Computed values

When a Ga atom (neighbours O at 1.80, 1.84 and 1.87 Å; H at 1.72 Å; nearest metal In at 3.15 Å; 1.72 Å from the defect) at an O vacancy holding one H (charge -1; as H on metal; the missing O was bonded to 2 In, 1 Ga and 1 Zn; nearest metals Zn at 1.9 Å, Ga at 2.0 Å, In at 2.6 Å, In at 2.8 Å and Ga at 3.2 Å) in a-InGaZnO4 (low density, 5.53 g/cc) is calculated with LAK on r2SCAN geometries (remark: such values missed their lab check; a learned potential made the glass; metals trap two of the electrons, and in HSE06 such forms are almost never as stable as charge +1), the NQCC C_Q for Ga-71 is -23.7 MHz and the quadrupole asymmetry parameter η is 0.63.